Calculated properties

When AlBNP in P3m1 is calculated with vdW-DF-cx, the volume is 12 Å³ per atom.